Within MACE-MPA-0+D3(BJ) (machine-learned potential), CdAlPS in R3m is found to have an energy of formation of -0.63 eV/atom.